First-principles data

At the RPBE level, the (100) face of CoFeNi [Imm2] (3.7 Å thin film) shows a net moment of 1.8 μB per atom.
At the HSE06@PBE level, the (010) face of GeO4Si [Cmmm] (9.2 Å thin film) shows a calculated band gap of 3.9 eV.